First-principles data

| compound | case | theory | remark | result |
|---|---|---|---|---|
| reaction of [Ru(HO2)(OH)3(H2O)2] with H2O2 in water to give [Ru(HO2)2(OH)2(H2O)2] and H2O | ligand, in any protonation state: peroxide | PBE0-D3(BJ)/SMD//B3LYP-D4 with no outer waters | not checked against measurements, and ωB97M-V/SMD's mean absolute error on binding constants is 8.1 log units | log10 equilibrium constant (25 °C) 3.6 |
| the aqueous equilibrium [Zr(OH)4(H2O)2] + C2H4O2 ⇌ [Zr(C2H3O2)(OH)3(H2O)2] + H2O | ligand, in any protonation state: acetate | ωB97M-V/C-PCM//B3LYP-D4 with no outer waters | not checked against measurements, and ωB97M-V/SMD's mean absolute error on binding constants is 8.1 log units | log10 equilibrium constant (25 °C) 4.5 |
| solution-phase exchange [NbOF(OH)3(H2O)]⁻ + HF ⇄ [NbOF2(OH)2(H2O)]⁻ + H2O (solvent: water) | - | ωB97M-V/SMD//B3LYP-D4 with 12 explicit outer waters | not checked against measurements, and ωB97M-V/SMD's mean absolute error on binding constants is 1.8 log units | log10 equilibrium constant (25 °C) 8.3; Δ_rG° at 25 °C -47.4 kJ mol⁻¹ |
| formation of [GeCl2(OH)3]⁻ from [GeCl(OH)4]⁻, Cl⁻ and H⁺ in aqueous solution with release of H2O | - | LC-ωPBE-D3(BJ)/SMD//B3LYP-D4 with no outer waters and a literature proton hydration energy | not checked against measurements, and ωB97M-V/SMD's mean absolute error on binding constants is 8.1 log units | log10 equilibrium constant (25 °C) 8.9 |
| solution-phase exchange [SiO(OH)3]⁻ + C3H4O4 ⇄ [Si(C3H2O4)(OH)3]⁻ + H2O (solvent: water) | ligand, in any protonation state: malonate | r²SCAN-D4/SMD//B3LYP-D4 with 12 explicit outer waters | not checked against measurements, and ωB97M-V/SMD's mean absolute error on binding constants is 1.8 log units | log10 equilibrium constant (25 °C) 0.8 |
| the aqueous equilibrium [TiO(OH)4]²⁻ + C6H8O7 ⇌ [Ti(C6H5O7)(OH)3]²⁻ + 2 H2O | ligand, in any protonation state: citrate | PBE0-D3(BJ)/SMD//B3LYP-D4 with 12 explicit outer waters | not checked against measurements, and ωB97M-V/SMD's mean absolute error on binding constants is 1.8 log units | log10 equilibrium constant (25 °C) 19.8 |
| ligand substitution in aqueous medium ([Ti(OH)4(H2O)2] + C2H4O3 ⇄ [Ti(C2H3O3)(OH)3(H2O)] + 2 H2O) | ligand, in any protonation state: glycolate | DLPNO-CCSD(T)/CBS//B3LYP-D4 plus ωB97M-V/SMD solvation with no outer waters | not checked against measurements, and ωB97M-V/SMD's mean absolute error on binding constants is 8.1 log units | log10 equilibrium constant (25 °C) 8.8 |
| formation of [MoO3(C3H4O3)]²⁻ from [MoO4]²⁻ and C3H6O3 in aqueous solution with release of H2O | ligand, in any protonation state: L-lactate | ωB97M-V/SMD//B3LYP-D4 with 12 explicit outer waters plus a DLPNO-CCSD(T) correction found without them | not checked against measurements, and ωB97M-V/SMD's mean absolute error on binding constants is 1.8 log units | log10 equilibrium constant (25 °C) 5.8 |
| [TiO(OH)4]²⁻(aq) + C2H2O4(aq) ⇌ [TiO(C2O4)(OH)2]²⁻(aq) + 2 H2O | ligand, in any protonation state: oxalate | ωB97M-V/SMD//B3LYP-D4 with 12 explicit outer waters plus a DLPNO-CCSD(T) correction found without them | not checked against measurements, and ωB97M-V/SMD's mean absolute error on binding constants is 1.8 log units | log10 equilibrium constant (25 °C) 18.0 |
| ligand exchange [AsCl(OH)2] + Cl⁻ + H⁺ ⇌ [AsCl2(OH)] + H2O in water | - | PBE0-D3(BJ)/SMD//B3LYP-D4 with no outer waters and a literature proton hydration energy | not checked against measurements, and ωB97M-V/SMD's mean absolute error on binding constants is 8.1 log units | log10 equilibrium constant (25 °C) 4.8 |
| aqueous equilibrium [TiCl(OH)(H2O)4]²⁺ + Cl⁻ + H⁺ ⇌ [TiCl2(H2O)4]²⁺ + H2O | - | PBE0-D3(BJ)/SMD//B3LYP-D4 with no outer waters and a literature proton hydration energy | not checked against measurements, and ωB97M-V/SMD's mean absolute error on binding constants is 8.1 log units | log10 equilibrium constant (25 °C) -2.7 |
| reaction of [CrO2(O2)(H2O)] with H2O2 in water to give [CrO(O2)2(H2O)] and H2O | ligand, in any protonation state: peroxide | PBE0-D3(BJ)/SMD//B3LYP-D4 with no outer waters | not checked against measurements, and ωB97M-V/SMD's mean absolute error on binding constants is 8.1 log units | log10 equilibrium constant (25 °C) 5.7 |
| ligand substitution in aqueous medium ([NbO(OH)3(H2O)2] + C5H8O2 ⇄ [NbO(C5H7O2)(OH)2(H2O)] + 2 H2O) | ligand, in any protonation state: acetylacetonate | r²SCAN-D4/SMD//B3LYP-D4 with no outer waters | not checked against measurements, and ωB97M-V/SMD's mean absolute error on binding constants is 8.1 log units | log10 equilibrium constant (25 °C) 8.7 |
| aqueous equilibrium [MoO3(OH)]⁻ + C4H6O6 ⇌ [MoO2(C4H4O6)(OH)(H2O)]⁻ | ligand, in any protonation state: L-tartrate | LC-ωPBE-D3(BJ)/SMD//B3LYP-D4 with no outer waters | not checked against measurements, and ωB97M-V/SMD's mean absolute error on binding constants is 8.1 log units | log10 equilibrium constant (25 °C) 2.6 |
| ligand substitution in aqueous medium ([Ti(C2H4NO2)(OH)3(H2O)] + C2H5NO2 ⇄ [Ti(C2H4NO2)2(OH)2] + 2 H2O) | ligand, in any protonation state: glycinate | ωB97M-V/C-PCM//B3LYP-D4 with no outer waters | not checked against measurements, and ωB97M-V/SMD's mean absolute error on binding constants is 8.1 log units | log10 equilibrium constant (25 °C) 5.9 |
| the aqueous equilibrium [MoO2(OH)2(H2O)] + C2H2O4 ⇌ [MoO2(C2O4)(H2O)2] + H2O | ligand, in any protonation state: oxalate | DLPNO-CCSD(T)/CBS//B3LYP-D4 plus ωB97M-V/SMD solvation with no outer waters | not checked against measurements, and ωB97M-V/SMD's mean absolute error on binding constants is 8.1 log units | log10 equilibrium constant (25 °C) 3.9 |
| ligand substitution in aqueous medium ([B(OH)3] + C4H6O6 ⇄ [B(C4H4O6)(OH)] + 2 H2O) | ligand, in any protonation state: L-tartrate | ωB97M-V/C-PCM//B3LYP-D4 with no outer waters | not checked against measurements, and ωB97M-V/SMD's mean absolute error on binding constants is 8.1 log units | log10 equilibrium constant (25 °C) -3.4 |
| reaction of [MoF2(OH)2(H2O)2] with HF in water to give [MoF3(OH)(H2O)2] and H2O | - | r²SCAN-D4/SMD//B3LYP-D4 with no outer waters | not checked against measurements, and ωB97M-V/SMD's mean absolute error on binding constants is 8.1 log units | log10 equilibrium constant (25 °C) 6.6 |
| the aqueous equilibrium [TaO(OH)3(H2O)2] + NO3⁻ + H⁺ ⇌ [Ta(NO3)(OH)4(H2O)] + H2O | ligand, in any protonation state: nitrate | LC-ωPBE-D3(BJ)/SMD//B3LYP-D4 with no outer waters and a literature proton hydration energy | not checked against measurements, and ωB97M-V/SMD's mean absolute error on binding constants is 8.1 log units | log10 equilibrium constant (25 °C) 4.5 |
| reaction of [MoF(OH)3(H2O)2] with HF in water to give [MoF2(OH)2(H2O)2] and H2O | - | ωB97M-V/C-PCM//B3LYP-D4 with no outer waters | not checked against measurements, and ωB97M-V/SMD's mean absolute error on binding constants is 8.1 log units | log10 equilibrium constant (25 °C) 7.4 |
| formation of [MoO3Cl]⁻ from [MoO3(OH)]⁻, Cl⁻ and H⁺ in aqueous solution with release of H2O | - | r²SCAN-D4/SMD//B3LYP-D4 with 12 explicit outer waters | not checked against measurements, and ωB97M-V/SMD's mean absolute error on binding constants is 1.8 log units | log10 equilibrium constant (25 °C) -6.7 |
| ligand substitution in aqueous medium ([Zr(OH)4(H2O)2] + C2H5NO2 ⇄ [Zr(C2H4NO2)(OH)3(H2O)] + 2 H2O) | ligand, in any protonation state: acetohydroxamate | r²SCAN-D4/SMD//B3LYP-D4 with no outer waters | not checked against measurements, and ωB97M-V/SMD's mean absolute error on binding constants is 8.1 log units | log10 equilibrium constant (25 °C) 9.6 |
| solution-phase exchange [TaOF3(OH)(H2O)]⁻ + HF ⇄ [TaF4(OH)2]⁻ + H2O (solvent: water) | - | DLPNO-CCSD(T)/CBS//B3LYP-D4 plus ωB97M-V/SMD solvation with no outer waters | not checked against measurements, and ωB97M-V/SMD's mean absolute error on binding constants is 8.1 log units | log10 equilibrium constant (25 °C) 6.2 |
| reaction of [Zr(OH)4(H2O)2] with CH4N2O in water to give [Zr(CH4N2O)(OH)4(H2O)] and H2O | ligand, in any protonation state: urea | PBE0-D3(BJ)/SMD//B3LYP-D4 with no outer waters | not checked against measurements, and ωB97M-V/SMD's mean absolute error on binding constants is 8.1 log units | log10 equilibrium constant (25 °C) 1.3 |